First-principles data

Within GGA-PBEsol, wurtzite LiF is found to have a density of 2.164 g/cm³, a mean distance to the nearest neighbour of 1.863 Å, a lattice constant a of 3.093 Å, a lattice constant c of 4.805 Å and a mean distance from the F site to its 4 nearest neighbours of 1.865 Å. In the lab, LiF (Fm-3m) shows a density of 2.63 g/cm³ (given as specific gravity).